Computed values

r2SCAN + T-matrix and Boltzmann transport predicts that a silicon-for-nitrogen substitution (SiN) in cubic BN (space group F-43m, no. 216) (charge +2, 3 unpaired electrons, no free-carrier scattering, 1e20 defects/cm³) (remark: this method missed its lab check on dopants that give free carriers; the defect's scattering is probably a little low; leaves out scattering by the defect's spin or reorientation) has a decrease in the lattice contribution to the thermal conductivity at 300 K of 50 % and an excess thermal resistivity at 300 K of 1.2 m K/kW.
r2SCAN + T-matrix and Boltzmann transport predicts that a silicon-for-gallium substitution (SiGa) in zinc-blende GaP (charge +1, no free-carrier scattering, 1e20 defects/cm³) (remark: this method missed its lab check on dopants that give free carriers; the defect's scattering is probably a little low) has a decrease in the lattice contribution to the thermal conductivity at 300 K of 30 % and an excess thermal resistivity at 300 K of 4.2 m K/kW.
r2SCAN + T-matrix and Boltzmann transport predicts that a manganese-for-aluminum substitution (MnAl) in 2H-AlN (neutral, 4 unpaired electrons, 1e20 defects/cm³, averaged over directions) (remark: this method missed its lab check; leaves out scattering by the defect's spin or reorientation) has a decrease in the lattice contribution to the thermal conductivity at 300 K of 55 % and an excess thermal resistivity at 300 K of 3.5 m K/kW.
PBEsol (partly with r2SCAN force constants) + T-matrix and Boltzmann transport gives an indium-for-carbon substitution (InC) in 4H-SiC (4H polytype, hexagonal (h) C site, charge +1, 2 unpaired electrons, no free-carrier scattering, 1e20 defects/cm³, averaged over directions) (remark: the same calculation in r2SCAN missed its lab check on dopants that give free carriers; the defect's scattering is probably a little low; leaves out scattering by the defect's spin or reorientation; from a small supercell, whose images affect the defect strongly; sensitive to a small gap between the defect's levels) a decrease in the lattice contribution to the thermal conductivity at 300 K of 73 % and an excess thermal resistivity at 300 K of 6.4 m K/kW.
HSE06 (partly with r2SCAN force constants) + T-matrix and Boltzmann transport predicts that Br on C's site in C (space group Fd-3m) (charge +1, no free-carrier scattering, 1e20 defects/cm³) (remark: the same calculation in r2SCAN missed its lab check on dopants that give free carriers; from a small supercell, whose images affect the defect strongly; the force constants are rough) has a decrease in the lattice contribution to the thermal conductivity at 300 K of 83 % and an excess thermal resistivity at 300 K of 1.9 m K/kW.
HSE06 (partly with r2SCAN force constants) + T-matrix and Boltzmann transport gives Zn on Mg's site in MgO (space group Fm-3m) (neutral, 1e20 defects/cm³) (remark: the same calculation in r2SCAN missed its lab check) a decrease in the lattice contribution to the thermal conductivity at 300 K of 15 % and an excess thermal resistivity at 300 K of 3.2 m K/kW.
r2SCAN + T-matrix and Boltzmann transport predicts that an arsenic-for-hafnium substitution (AsHf) in monoclinic HfO2 (charge -1, no free-carrier scattering, 1e20 defects/cm³, averaged over directions) (remark: this method missed its lab check on dopants that give free carriers; the defect's scattering is probably a little low; the host's anharmonic force constants fit less well than usual) has a decrease in the lattice contribution to the thermal conductivity at 300 K of 11 % and an excess thermal resistivity at 300 K of 9.0 m K/kW.
r2SCAN + T-matrix and Boltzmann transport gives a magnesium-for-silicon substitution (MgSi) in beta-Si3N4 (charge -2, no free-carrier scattering, 1e20 defects/cm³, averaged over directions) (remark: this method missed its lab check on dopants that give free carriers; the defect's scattering is probably a little low; this method makes the pure crystal's conductivity far too high; a defect's relative effect may be much too large) a decrease in the lattice contribution to the thermal conductivity at 300 K of 48 %.
PBEsol (partly with r2SCAN force constants) + T-matrix and Boltzmann transport gives a substitutional titanium impurity (TiGe) in diamond-cubic Ge (space group Fd-3m, no. 227) (neutral, 1e20 defects/cm³) (remark: the same calculation in r2SCAN missed its lab check; from a small supercell, whose images affect the defect strongly; the host's gap nearly or wholly closes in this functional) a decrease in the lattice contribution to the thermal conductivity at 300 K of 49 % and an excess thermal resistivity at 300 K of 19 m K/kW.
HSE06 (partly with r2SCAN force constants) + T-matrix and Boltzmann transport predicts that N on O's site in α-Al2O3 (space group R-3c) (charge +5, N relaxed off the site, like an interstitial beside a vacancy, no free-carrier scattering, 1e20 defects/cm³, averaged over directions) (remark: the same calculation in r2SCAN missed its lab check on dopants that give free carriers; the defect's scattering is probably a little low) has a decrease in the lattice contribution to the thermal conductivity at 300 K of 35 % and an excess thermal resistivity at 300 K of 14 m K/kW.
PBEsol (partly with r2SCAN force constants) + T-matrix and Boltzmann transport gives a gold-for-indium substitution (AuIn) in zinc-blende InP (space group F-43m, no. 216) (charge -2, no free-carrier scattering, 1e20 defects/cm³) (remark: the same calculation in r2SCAN missed its lab check on dopants that give free carriers; the defect's scattering is probably a little low) a decrease in the lattice contribution to the thermal conductivity at 300 K of 62 % and an excess thermal resistivity at 300 K of 32 m K/kW.
PBEsol (partly with r2SCAN force constants) + T-matrix and Boltzmann transport predicts that Al on Si's site in zinc-blende GeSi (space group F-43m) (ordered model, charge -1, no free-carrier scattering, 1e20 defects/cm³) (remark: the same calculation in r2SCAN missed its lab check on dopants that give free carriers; the change in the bonds probably reaches beyond the atoms calculated; the real, disordered material conducts heat much less well) has a decrease in the lattice contribution to the thermal conductivity at 300 K of 25 % and an excess thermal resistivity at 300 K of 3.1 m K/kW.